TaPt7 in Fm-3m by MS-B86bl -> mean atomic volume 15.2 Å3/atom
In2Al10AsP7Sb4 in Cm by HSE06 hybrid DFT -> calculated min. direct gap 0.768 eV
MgIn2Se2Te2 in C2 by TASK -> CBM effective mass 0.29 m₀
CS2 in R-3m by HSE06+D3 -> B0 4 GPa
Li2BaCd2Ge2 in R-3m, under uniaxial strain of +2% in the [1-100] direction by OFR2 -> density of states within about 0.2 eV of the Fermi energy 0.248 states/eV per atom
Mg2Zr2Mn in I4/mmm, uniaxial strain ∥ [110]: -3%, transverse dimensions constant by PBEsol+DMFT -> largest local d moment surviving at long times in the paramagnet 0.257 Bohr magnetons, maximum short-time (τ = 0) d-shell moment 1.853 Bohr magnetons, mass enhancement m*/m 1.111
YCu2Al3 in P6/mmm by PET-OMat-S (machine-learned potential) -> formation energy -0.44 eV/atom
Cd5BeSSe5 in P3m1 by PBE0 -> calculated energy gap 2.33 eV
TaCo6Ti5 in Cmmm by r2SCAN meta-GGA -> formation energy -0.39 eV/atom
C20H16Br4InS8Se8 in P-1, under 2 GPa by rVV10 -> density of states within about 0.4 eV of the Fermi energy 0.065 states/eV per atom
KVF2Cl2 in P4/mmm by HSE06 hybrid DFT -> net magnetic moment μ 0.33 μB per atom
BaZnIn in P6_3/mmc by MS-PBEl -> density of states within about 0.4 eV of the Fermi energy 0.594 states/eV per atom
PbCdSTe in R3m by SCAN -> mean atomic volume 34.4 Å3/atom
Sn4ZnSe2Te3 in R3m by AM05 (remark: doubtful: the gap is so narrow that the bands may be inverted) -> CBM effective mass 0.20 m₀
tetragonal rutile SnO2 by DFT-LDA (remark: doubtful: it includes the strain energy of another functional's geometry) -> total-energy difference E − E_Fd-3m -263.5 meV/atom
La4Au3Ga in Pmm2 by DFT (PBEsol) (remark: without LO-TO splitting) -> highest-frequency Γ mode without LO–TO splitting 147 cm-1